According to DFT (r2SCAN), Bi substituting for Y in cubic Y2O3 [Ia-3] (q = -2, 6-fold coordinated Y site, host Y–O bond lengths 2.25–2.33 Å) (remark: such values missed their lab check, which had only other elements) has an Y 3d binding energy shift from the defect-free crystal in the initial-state approximation, for one atom 3.4 Å from the defect centre (lower value of 2 site types at this distance) of -0.57 eV, an initial-state Y 3d core-level binding energy shift relative to the pristine crystal, averaged over 2 atoms at 3.4 Å from the defect center (higher value of 2 inequivalent site types at that distance) of -0.47 eV, an initial-state chemical shift of the yttrium 3d binding energy for one atom 3.5 Å from the centre of the defect, referenced to the perfect lattice of -0.53 eV, an average change in yttrium 3d binding energy from its perfect-crystal value for 2 atoms 3.6 Å from the defect center (initial-state approximation) of -0.56 eV, an initial-state chemical shift of the yttrium 3d binding energy for one atom 3.7 Å from the centre of the defect, referenced to the perfect lattice of -0.74 eV and an initial-state chemical shift of the yttrium 3d binding energy for one atom 4.0 Å from the centre of the defect, referenced to the perfect lattice of -0.63 eV.